Computed values

formula & space group & system & method & remark & result \\
\hline
a free-standing (100) film of 6 cation layers cut from antipolar orthorhombic (Pbca) ZrO2 & - & indexed on a 10.1 × 5.3 × 5.1 Å cell, with 1 × (O replaced by NH) on each face per 27 Å² cell & PBEsol on r2SCAN+rVV10 geometries & not checked against measurements; sensitive to the arrangement of H & abs. face-to-face vacuum-level offset 0.00 eV \\
gaseous MoOCl(OMe) & - & name: chloro(methoxo)oxomolybdenum & ωB97X-D3(BJ) & - & zero-point vibrational energy (ZPVE) 1.252 eV; ω$_{min}$ (harmonic) 47 1/cm; highest normal-mode frequency (harmonic) 3134 1/cm \\
aqueous species TiOF(H$_{2}$O)$_{4}$⁺ & - & distorted octahedral coordination, spin singlet & ωB97M-V/SMD//B3LYP-D4 with no outer waters & - & net atomic charge of titanium from intrinsic atomic orbitals 1.46 e; net charge on the F ligand from IAO population analysis -0.56 e; average IAO charge per water ligand 0.18 e; IAO charge q(O) of the oxo group -0.63 e; IAO partial charge of the most positively charged hydrogen atom 0.450 e \\
a-InGaZnO$_{4}$ surface, OH coverage 6.9 nm⁻² & - & reaction O-H* + O-W(NtBu)2(NMe2)* → (O)2W(NtBu)2* + HNMe2 (later ligand exchange; following O-H* + W(NtBu)2(NMe2)2 → O-W(NtBu)2(NMe2)* + HNMe2; the grafted W is bonded to one O and one OH of the surface), lateral cell area of 1.16 nm² & HSE06-D3(BJ)//r2SCAN+rVV10 & not checked against measurements; one patch of a glass that a learned potential made & reaction energy to the separated products 0.17 eV; energy of reaction to the adsorbed products (desorption not included) 0.71 eV \\
silicon dangling bond with two Si neighbors and one O neighbor, near the interface of a HfO$_{2}$/SiO$_{2}$ bilayer on Si(001) & - & 0.5 Å into the Si from interface 4, the lower (001) face of Si against SiO2, total charge +1, reaction: Si-H + H in a bond of the channel → bare Si + H2 & r2SCAN + harmonic transition-state theory & one path at one site in one model; only H's modes are counted; no tunnelling; the same calculation in HSE06 missed its lab check & hydrogen-to-deuterium isotope effect on the forward reaction rate at 125 °C 2.1; hydrogen-to-deuterium isotope effect on the forward reaction rate at 400 °C 1.7; hydrogen-to-deuterium isotope effect on the backward reaction rate at 125 °C 2.5; hydrogen-to-deuterium isotope effect on the backward reaction rate at 400 °C 2.2 \\
O vacancy with added F near the amorphous Al$_{2}$O$_{3}$/amorphous InGaZnO$_{4}$ interface & - & at a depth of 0.6 Å in amorphous Al$_{2}$O$_{3}$ from interface 1 & HISS & one site in one model; a lower structure may be missing; not checked against measurements & passivation reaction energy at the midgap Fermi level of amorphous InGaZnO$_{4}$, chemical potential set by F$_{2}$ molecules (negative if exothermic) -2.69 eV; passivation energy relative to HF less 1/2 H$_{2}$, E$_{F}$ at midgap of amorphous InGaZnO$_{4}$ (negative if exothermic) 0.35 eV \\
Al(CH$_{3}$)I(ads) → AlI(ads) + CH$_{3}$(ads) on Al$_{3}$Ta(110) with Al termination & - & - & harmonic transition-state theory on rev-vdW-DF2 & this method missed its lab check on barriers; the saddle has no imaginary mode on a rigid slab; the surface itself rearranges & log10 k$_{fwd}$ (s⁻¹) at 200 °C 3.6; log10 k$_{fwd}$ (s⁻¹) at 300 °C 5.1; log10 k$_{fwd}$ (s⁻¹) at 400 °C 6.1 \\
zinc-blende GeSi & F$\bar{4}$3m & W interstitial ($\mathrm{W_{i}}$), ordered model, charge q = 0, n$_{def}$ = 1×10²⁰ cm⁻³ & PBEsol (partly with r2SCAN force constants) + T-matrix and Boltzmann transport & the same calculation in r2SCAN missed its lab check; from a small supercell, whose images affect the defect strongly; the real, disordered material conducts heat much less well; the force constants are rough & mean phonon scattering rate at 0.5 THz due solely to defect-induced IFC changes 0.010 ns⁻¹; mean phonon scattering rate at 1 THz due solely to defect-induced IFC changes 0.23 ns⁻¹; mean phonon scattering rate at 1.5 THz due solely to defect-induced IFC changes 2.8 ns⁻¹; mean phonon scattering rate at 2 THz due solely to defect-induced IFC changes 92 ns⁻¹; mean phonon scattering rate at 3 THz due solely to defect-induced IFC changes 110 ns⁻¹; mean phonon scattering rate at 4 THz due solely to defect-induced IFC changes 120 ns⁻¹ \\
(2×1) reconstruction of clean Si(001) & - & band of the scissor of SiH2 bonded to Ge and Si (mixed with the scissor of SiH2 bonded to Si; one mode per cell) at the reacting site after the step Si2H6(g) → Si2H5* + H* (at the two atoms of one dimer (bare Si and bare Ge)), A$_{cell}$ = 2.4 nm² & rev-vdW-DF2 & the product may have lower forms & harmonic normal-mode frequency 881 1/cm \\
the gas-phase insertion Ta(CH3)3Cl2 + SiH2 → Ta(SiH2Cl)(CH3)3Cl & - & - & collision theory for hard spheres 5 Å across & not checked against measurements; no saddle was found, and the real rate may be far lower; may be far slower at low pressure & log10 rate constant (upper bound, cm3 molecule-1 s-1, 100 °C, high-P limit) -9.4; log10 rate constant (upper bound, cm3 molecule-1 s-1, 200 °C, high-P limit) -9.3; log10 rate constant (upper bound, cm3 molecule-1 s-1, 300 °C, high-P limit) -9.3; log10 rate constant (upper bound, cm3 molecule-1 s-1, 400 °C, high-P limit) -9.2 \\
a-In-Zn-O (cation ratio In:Zn = 1:2) & - & O atom (bonded to 2 In and 2 Zn at 1.99 to 2.23 Å) (the higher in coupling of 2 such), sample 1, generated by quenching, no defect introduced & LAK on r2SCAN geometries & such values missed their lab check; a learned potential made the glass & ¹⁷O C_Q 2.45 MHz \\
amorphous Ga-Zn oxide (Ga:Zn = 5:1) & - & O atom (neighbours Ga at 1.85 Å (which has 3 O), Ga at 1.91 Å (5 O), Zn at 1.95 Å (4 O); 2.86 Å from the defect) at an O vacancy (charge +1; the missing O was bonded to 3 Ga; nearest metals Ga at 1.7 Å, Ga at 1.8 Å, Ga at 2.3 Å, Ga at 3.4 Å and Ga at 3.4 Å) & r²SCAN & a learned potential made the glass; this form is never the stable one in HSE06 & s-projected atomic spin population (PAW sphere) 0.007 electrons; atomic p spin population (PAW sphere) 0.069 electrons \\
the gas-phase protolysis SiH(CH3)3 + CH3OH → Si(CH3)3(OCH3) + H2 & - & - & transition-state theory with Eckart tunneling on CCSD(T)//ωB97X-D3(BJ) & the same calculation in ωB97M-V missed its lab check on rates & log₁₀ of the rate coefficient in cm³ molecule⁻¹ s⁻¹ at 100 °C in the high-pressure limit -34.7; log₁₀ of the rate coefficient in cm³ molecule⁻¹ s⁻¹ at 200 °C in the high-pressure limit -30.3; log₁₀ of the rate coefficient in cm³ molecule⁻¹ s⁻¹ at 300 °C in the high-pressure limit -27.5; log₁₀ of the rate coefficient in cm³ molecule⁻¹ s⁻¹ at 400 °C in the high-pressure limit -25.5 \\
polar orthorhombic (Pca21) ZrO2 with Ge on 6.25% of the cation sites & - & (001) film at -1% biaxial strain, one quasi-random Zr30Ge2O64 cell, single domain, axis 1 the long one and 3 along the polarization as counted from fluorite & r²SCAN & not checked against measurements & piezoelectric coefficient e$_{33}$ -1.47 C m⁻²; piezoelectric coefficient e$_{31}$ -2.13 C m⁻²; piezoelectric coefficient e$_{32}$ -2.17 C m⁻²; piezoelectric coefficient e$_{15}$ -0.33 C m⁻²; piezoelectric coefficient e$_{24}$ 0.97 C m⁻² \\
[GaCl$_{2}$(OH)(H$_{2}$O)$_{2}$] (solvent: water) & - & TBP geometry, singlet & ωB97M-V/SMD//B3LYP-D4 with no outer waters & - & net atomic charge of gallium from intrinsic atomic orbitals 1.05 e; mean q$_{IAO}$ per Cl ligand -0.45 e; intrinsic atomic orbital (IAO) charge of the hydroxo ligand -0.54 e; average IAO charge per water ligand 0.19 e; IAO partial charge of the most positively charged hydrogen atom 0.440 e \\
gaseous diethoxy(methyl)silane (SiHMe(OEt)2) & - & C atom (bonded to 3 H and Si), isolated-molecule calculation & HSE06 ΔSCF on r2SCAN+rVV10 geometries & - & C 1s BE (vs. E$_{vac}$, one-point calibration to experiment) 290.04 eV; ΔE$_{B}$(C 1s) relative to C bound to 4 H in CH$_{4}$(g) -0.80 eV \\